Simulation summary

## low-density amorphous InGaZnO4 (5.24 g/cm³), O atom (neighbours Zn at 1.92 Å (which has 4 O), Zn at 2.01 Å (3 O), In at 2.07 Å (5 O), In at 2.42 Å (5 O)), defect-free, quenched sample 1
HSE06 ΔSCF on r2SCAN geometries results
remark: not checked against measurements; a learned potential made the glass
O 1s XPS binding energy shift vs. the mean over O atoms in the defect-free film: -0.41 eV

## α-cristobalite SiO2(101) with 4.9 single silanols per nm², O atom (in C4H10AlO4; bonded to 2 O) of the adsorbed product of the step O-AlMe(OiPr)* + O3 → O-Al(OiPr)(CH2-OOOH)* (earlier: AlMe2(OiPr) monomer binds at O-H and loses Me as CH4), coverage 0.61 per nm²
r2SCAN ΔSCF on r2SCAN+rVV10 geometries results
remark: not checked against measurements; the product may have lower forms; less sure, as electrons probably drifted into a level that the hole pulls down
core-level O 1s binding-energy shift (relative to O bonded to 2 O in gaseous O3): -6.18 eV
final-state (screening) part of the O 1s shift (relative to O bonded to 2 O in gaseous O3): -2.12 eV